First-principles data

BaMnSbF in P4/nmm, (100) surface, ending in BaMnSbF over BaMnSbF by r2SCAN+rVV10 → surface energy 0.88 J/m2
(111)-oriented rocksalt lanthanum phosphide surface, terminated by a half-occupied layer of P, with La beneath by r2SCAN+rVV10 → surface energy 1.74 J/m2
(0001)-oriented AlB2-type magnesium diboride surface, terminated by a half-occupied layer of Mg, with 2 B beneath by r2SCAN → surface energy 2.09 J/m2
K2Pd3S4 in Fddd, (001) surface, ending in K over 2 S by r2SCAN → surface energy 0.12 J/m2
(110)-oriented Sn5S6 surface in C2/m, No. 12, S-terminated, with Sn and S beneath by r2SCAN+rVV10 → surface energy 0.25 J/m2
(100)-oriented IrSb2 surface in P21/c, No. 14, Sb-terminated, with Ir beneath by r2SCAN → surface energy 1.06 J/m2
(0001)-oriented Sc2Fe3Si surface in P63/mmc, No. 194, terminated by a half-occupied layer of Si, with Sc beneath by r2SCAN → surface energy 2.18 J/m2
(001)-oriented ZrCuSi surface in Pnma, No. 62, Cu-terminated, with Si beneath by r2SCAN → surface energy 2.07 J/m2